When a (0001)-oriented hexagonal ordered In$_{0.25}$Al$_{0.75}$ surface (P6$_3$/mmc) (7.7 Å thick) is calculated with AM05 (remark: doubtful), the density of states N(E) averaged over approximately E$_F$ ± 0.2 eV is 0.540 states/eV per atom.
When monoclinic SSe$_3$SnZr (Cm) is calculated with HSE06@PBE, the calculated E$_{gap}$ is 1.1 eV.
We ran DFT-LDA on a slab cut parallel to the (010) plane of CoFe (approximately 12 Å thick, {110} in cubic notation, with molybdenum replacing the outermost iron) and found that its density of states N(E) averaged over approximately E$_F$ ± 0.2 eV is 1.372 states/eV per atom, its spin polarization ratio near the Fermi energy is -38.22 % and its maximum site-projected spin moment is 2.475 μ_B.
When Al substituting for Si in Ge2Si (C2/m) (25% Al) is calculated with GGA-PBEsol, the unit cell dimension a is 13.22 Å, the unit-cell edge length b is 3.975 Å, the c lattice constant is 5.657 Å, the avg. dopant–NN distance (4 neighbors) is 2.464 Å and the atomic volume change ΔΩ/Ω$_0$ is 2.076 %.